Calculated properties

Calculations on LuBiO4 in C2/c, no. 15 with DFT-PBEsol yield a G_Hill of 57.58 GPa, a polycrystalline Young's modulus (Hill) of 152.4 GPa, a Poisson's ratio ν_H in the Hill approximation of 0.323, a polycrystalline P-wave velocity of 4.735 km s⁻¹ and a transverse wave speed c_T in a polycrystalline solid of 2.421 km s⁻¹.